Computed values

At the GGA-PBE level, ordered Mg₀.₅Cd₀.₅SnO₃ [R3, no. 146] (+3% biaxial strain in the (0001) plane) shows an average volume per atom of 13 A^3/atom.
According to GGA-PBE, RbLaS₂ [R-3m, no. 166] (+1.6% uniaxial strain along [0001], other dimensions held) has a conduction-band effective mass of 0.67 m₀.
At the GGA-PBE level, ordered Ta₀.₅Nb₀.₅ZrSi₂ [Pmmm, no. 47] shows an average volume per atom of 17 A^3/atom.
At the rVV10 level, ordered W₀.₅Mo₀.₅S₀.₅Te₁.₅ [P3m1, no. 156] (-1.2% uniaxial strain along [1-100]) shows an average volume per atom of 24 A^3/atom.
According to HSE06, ordered CdS₀.₅Se₀.₅ [P3m1, no. 156] has a computed smallest direct gap of 1.774 eV.
At the LDA level, InBN2 [P-4m2] (+0.5% uniaxial strain along [110]) shows a ΔE vs. the undeformed cell of 0.170 meV per atom and an axial stress under uniaxial loading (tensile positive) of 1.111 GPa.
According to GGA-PBEsol, a 2D sheet of NiCl₂ (nickel chloride) (-1.2% biaxial strain in its plane) has a magnetic moment per atom of 0.7 μB/atom.
According to r²SCAN+rVV10, TlLiI₂ [P4/mmm, no. 123] has a conduction-band effective mass of 0.48 m₀.
According to GGA-PBEsol, a 2D sheet of ordered WSe₁.₅S₀.₅ (+1% biaxial strain in its plane) has a conduction-band effective mass of 0.33 m₀.
At the optB88-vdW level, ZrPtSe₄ [P2/m, no. 10] (remark: doubtful: the gap is so narrow that the bands may be inverted) shows an orientationally averaged effective hole mass (harmonic average) of 0.334 m₀.
According to PW91, antiperovskite Mn3GaC [Pm-3m] has a magnetic moment per atom of 0.8 μB/atom. Experimentally, it has a saturation moment per atom of 0.852 μB (cubic perovskite, ferromagnetic cubic phase).
At the SevenNet-l3i5 (machine-learned potential) level, Sr₂PtSeO₆ [C2/m, no. 12] shows a min. optical phonon freq. at Γ (imag. as negative) of 76.77 cm⁻¹.